With PBEsol (partly with r2SCAN force constants) + T-matrix and Boltzmann transport, we obtain for La_Si in zinc-blende SiC (neutral charge state, 1 unpaired electron, defect concentration 1 × 10²⁰ cm⁻³) (remark: the same calculation in r2SCAN missed its lab check; leaves out scattering by the defect's spin or reorientation; may not be converged in the phonon mesh; from a small supercell, whose images affect the defect strongly; sensitive to a small gap between the defect's levels) a lattice thermal conductivity at 300 K (with only the defect's mass change) of 183 W/(m K) and a lattice thermal conductivity at 300 K (with only the defect's force-constant change) of 158 W/(m K).